First-principles data

According to GLLB-SC, HgS (space group P3221) has an electron band mass of 0.63 m0. When HgS (sphalerite, F-43m) is measured, the electron mass is 0.045 m_e.

According to RPBE, zinc blende AlN has an electron band mass of 0.37 m0.

At the r2SCAN level, orthorhombic Te2V2O9 (space group Fdd2, no. 43) (-1.5% biaxial strain in the (001) plane) shows an electron band mass of 6.57 m0.

According to PBEsol, delafossite CuAlO2 (space group R-3m) has an electron band mass of 0.68 m0.

According to optB88-vdW, rhombohedral InBN2 (space group R3m, no. 160) (at 5 GPa) has an electron band mass of 0.18 m0.

At the r2SCAN level, triclinic Li3GaAs2Mo2O14 (space group P-1, no. 2) (remark: doubtful) shows an electron band mass of 2.92 m0.

According to PBEsol, rhombohedral Li7NbO6 (space group R3, no. 146) (-2% biaxial strain in the (0001) plane) has an electron band mass of 2.35 m0.

At the PBE+D3(BJ) level, triclinic ordered Se1.5S5.5As (space group P-1, no. 2) (+1.6% uniaxial strain along [001], other dimensions held) (remark: doubtful) shows an electron band mass of 0.58 m0.

At the TASK level, cubic ordered Hf0.25Zr0.75S2 (space group P-43m, no. 215) shows an electron band mass of 0.62 m0.

According to r2SCAN, tetragonal InSn2NbO6 (space group P4/mmm, no. 123) (on the lattice of InPb2NbO6) (remark: doubtful) has an electron band mass of 0.46 m0.

According to r2SCAN, rhombohedral HfSiO4 (space group R-3m, no. 166) (+1.5% biaxial strain in the (0001) plane) has an electron band mass of 0.65 m0.

According to mBJ, monoclinic BaPbSn2O6 (space group Cm, no. 8) has an electron band mass of 0.30 m0.

At the LDA level, rhombohedral In2GaAlP4 (space group R3m, no. 160) (on the lattice of In2GaAlAs4) shows an electron band mass of 0.04 m0.

At the PBE level, monoclinic InGa5N6 (space group Cm, no. 8) (+2% biaxial strain in the (001) plane) shows an electron band mass of 0.11 m0.

At the PBE+SOC level, orthorhombic In2GaP3 (space group Imm2, no. 44) (+1.5% uniaxial strain along [100], other dimensions held) shows an electron band mass of 0.08 m0.

At the WC level, YScGaN3 (space group Imm2) shows an electron band mass of 0.35 m0.

At the SCAN level, trigonal LaYAl2O6 (space group P-3m1, no. 164) shows an electron band mass of 0.40 m0.

According to r2SCAN, monoclinic Ge2Bi2S5 (space group Cm, no. 8) has an electron band mass of 0.34 m0.

According to GLLB-SC, cubic ordered In0.25Al0.75As (space group P-43m, no. 215) (+0.75% uniaxial strain along [001]) has an electron band mass of 0.13 m0.

At the r2SCAN level, rhombohedral AlGaO3 (space group R3c, no. 161) shows an electron band mass of 0.35 m0.

According to PBEsol, SrPbSnTiO6 (space group I-4) has an electron band mass of 0.56 m0.

According to PBE, orthorhombic Zr3N2O3 (space group Cmc21, no. 36) (-1.5% biaxial strain in the (001) plane) has an electron band mass of 1.14 m0.

According to PBEsol, rhombohedral ordered Ge0.2Si0.8 (space group R3m, no. 160) (-1% biaxial strain in the (10-10) plane) has an electron band mass of 0.28 m0.

According to rev-vdW-DF2, trigonal Sn2ZrS5Se (space group P3m1, no. 156) (on the lattice of Sn2PtS5Se) has an electron band mass of 0.61 m0.